formula & space group & case & method & remark & result \\
\hline
trigonal Hf2SnSSe5 & P3m1, #156 & +1.6% uniaxial strain along [11-20] & rVV10 & without LO-TO splitting & highest optical phonon frequency at Γ 276 cm^-1 \\
tetragonal Ni2GaAl & P4/mmm, #123 & - & DFT (r2SCAN) & - & bulk resistivity × MFP, basal plane 7.172 10⁻¹⁶ Ω m²; product of resistivity and electron mean free path along the c direction 7.667 10⁻¹⁶ Ω m²; relative total energy (Fm-3m phase taken as zero) -0.86 meV/atom \\
monoclinic ZnCdP4 & Pc, #7 & +1.5% shear strain between [010] and [001] & PBEsol+D3(BJ) & - & theoretical band-gap energy 1.35 eV \\
tetragonal Al4N2PAs & I-42m, #121 & - & DFT (LDA) & - & electronic density of states near the Fermi level (within about 0.4 eV) 0.166 states/eV per atom \\